DFT results

CuGeP2 (space group Cm) by DFT (PBEsol) => density of states within about 0.4 eV of the Fermi level 0.308 states/eV per atom, energy relative to the I-42d order 15.71 meV/atom
hexagonal Al6TiCo (space group #187) by MACE-MPA-0 (machine-learned potential) (remark: without LO-TO splitting) => highest zone-center phonon 430 cm-1